Simulation summary

| Compound | Space group | System | Functional | Remark | Result | expt. |
|---|---|---|---|---|---|---|
| BaGaBO3H2 | No. 176 | - | HSE06@PBE | - | computed band gap 4.93 eV | - |
| Na4NiO3 | No. 9 | - | DFT-r2SCAN | - | net magnetic moment 0.25 μB per atom | - |
| ordered CoGe0.5Si0.5 | No. 4 | applied [001]–[010] shear of +3% | DFT (LDA) | - | energy relative to the unstrained cell 3.555 meV/atom; shear stress 3.439 GPa | - |
| Ca2SnTeO6 | No. 12 | under biaxial strain of +1.5% in the (001) plane | SevenNet-l3i5 (machine-learned potential) | - | energy relative to the unstrained cell 3.616 meV/atom; mean in-plane stress, positive in tension 2.804 GPa | - |
| W2CoAl5 | No. 123 | uniaxial [100] strain of +1% | DFT-PBE | - | computed band gap 0.00 eV | - |
| ordered Ba0.5Ca0.5NbO3 | No. 123 | - | SevenNet-l3i5 (machine-learned potential) | - | shear modulus (Hill average) 62.12 GPa; Young's modulus (Hill average) 165.9 GPa; elastic constant C11 323.8 GPa; elastic constant C12 96.14 GPa; elastic constant C13 87.73 GPa; elastic constant C33 321.3 GPa | - |
| Cd6Se5Te | No. 146 | +2% strain along [0001], no Poisson relaxation | DFT (LDA) | - | mean distance to the nearest neighbour 2.638 Å; shortest distance from Se to its first shell of neighbours 2.615 Å; longest distance from Se to its first shell of neighbours 2.667 Å | - |
| MgScGaO4 | R3m | +1.5% biaxial strain in the (0001) plane | SevenNet-l3i5 (machine-learned potential) | - | energy relative to the unstrained cell 4.056 meV/atom; mean in-plane stress, positive in tension 3.588 GPa | - |
| LiSrTiH6 | No. 216 | - | WC | - | largest spin moment on one atom 0.524 μB | - |
| Zr2Ti2CN3 | No. 166 | under biaxial strain of +0.75% in the (0001) plane | DFT-r2SCAN | - | lattice constant a 3.169 Å; lattice constant c 30.65 Å; density 6.207 g/cm³; mean distance to the nearest neighbour 2.220 Å; shortest distance from C to its first shell of neighbours 2.177 Å; longest distance from C to its first shell of neighbours 2.177 Å | - |
| SnSi7C8 | Pm | +3% shear strain between [010] and [100] | DFT-PBEsol | - | mean distance to the nearest neighbour 1.891 Å; shortest distance from Si to its first shell of neighbours 1.822 Å; longest distance from Si to its first shell of neighbours 1.964 Å | - |
| ordered Sc0.75In0.25N | No. 166 | - | DFT-PBE | - | elastic constant C13 88.68 GPa; elastic constant C33 378.8 GPa; elastic constant C44 101.9 GPa; Poisson's ratio (Hill average) 0.233; longitudinal speed of sound in a polycrystal 8.132 km/s; transverse speed of sound in a polycrystal 4.798 km/s | - |
| GaScAl2O6 | No. 146 | (11-20) in-plane biaxial strain of +1.6%, no out-of-plane cell relaxation | DFT-PBE | - | energy relative to the unstrained cell 6.467 meV/atom; mean in-plane stress, positive in tension 6.785 GPa | - |
| Pb3SnSeTe3 | No. 123 | - | PET-OMAD-S (machine-learned potential) | - | formation energy -0.38 eV per atom | - |
| ordered W0.5Mo0.5Te2 | No. 6 | - | rVV10 | - | formation energy -0.08 eV per atom | - |
| Bi2Se | No. 164 | under biaxial strain of +2.4% in the (10-10) plane | DFT-PBEsol | - | volume 30.7 Å³ per atom | - |
| Tl6Sb5Bi | No. 115 | - | DFT-PBE | - | volume 39.9 Å³ per atom | - |
| Nb3VWC5 | No. 160 | - | AM05 | - | volume 10.4 Å³ per atom | - |
| LuVMn6O12 | No. 12 | - | DFT-r2SCAN | - | net magnetic moment 1.30 μB per atom | - |
| BaLaNi2O6 | No. 123 | - | DFT-PBEsol | doubtful: it includes the strain energy of another functional's geometry | formation energy -1.94 eV per atom | - |
| RhPt2 | No. 164 | under biaxial strain of +0.75% in the (0001) plane | DFT-r2SCAN | - | computed band gap 0.00 eV | - |
| In2GaAlO6 | Cm | - | DFT-PBE | - | mean electron effective mass 0.19 electron masses | - |
| GaAlBN3 | No. 63 | - | r2SCAN+rVV10 | - | hole mass (harmonic mean over directions) 0.924 m_e | - |
| SnO2 | No. 154 | - | DFT-PBEsol | - | formation energy -1.35 eV per atom | SnO2 (tetragonal, P42/mnm): formation enthalpy = -580.7 kJ/mol (298 K) |